Calculated properties

orthorhombic intermetallic V₅Ru₆Ga in Cmmm, No. 65; r2SCAN+SOC; MCA constant 0.020 MJ/m³; E_MCA 0.0050 meV per magnetic atom
monoclinic intermetallic CrRh₃Ir₂ in P2₁/m, No. 11; r2SCAN+SOC; MCA constant 2.47 MJ/m³; E_MCA 1.3 meV per magnetic atom
tetragonal zirconium cobalt nickel silicide (ZrCoNiSi₂) in I4̄m2, No. 119; r2SCAN+SOC; MCA constant -0.017 MJ/m³; E_MCA -0.0071 meV per magnetic atom
MnNi2ZnN in P4/mmm; r2SCAN+SOC; MCA constant -3.73 MJ/m³; E_MCA -1.3 meV per magnetic atom
tetragonal intermetallic TaV₂Co₅ in I4/mmm, No. 139; r2SCAN+SOC; MCA constant 0.35 MJ/m³; E_MCA 0.030 meV per magnetic atom; magnetic anisotropy field HK 0.91 T; magnetic hardness parameter 0.69; theoretical maximum energy product 182 kJ/m³
VNi14Al in P4/mmm; r2SCAN+SOC; MCA constant 0.59 MJ/m³; E_MCA 0.049 meV per magnetic atom; magnetic anisotropy field HK 3.4 T; magnetic hardness parameter 1.96; theoretical maximum energy product 38 kJ/m³
orthorhombic intermetallic Hf₂Fe₂In in Cmmm, No. 65; r2SCAN+SOC; MCA constant 2.21 MJ/m³; E_MCA 0.61 meV per magnetic atom; magnetic anisotropy field HK 13 T; magnetic hardness parameter 3.84; theoretical maximum energy product 37 kJ/m³
trigonal manganese rhodium telluride (Mn₂RhTe₆) in P3̄1m, No. 162; r2SCAN+SOC; MCA constant 1.37 MJ/m³; E_MCA 0.99 meV per magnetic atom